Calculated properties

* Y$_{2}$CoRu$_{3}$ (space group No. 166), (10-11) surface plane, terminated by a half-occupied layer of Ru over Y: DFT (r2SCAN) surface energy per unit area 1.91 J m⁻²
* Na3Th(PO4)(P2O7) (space group P-1), (010) surface, ending in O over half a plane of Na and O: DFT (r2SCAN) surface energy per unit area 0.43 J m⁻²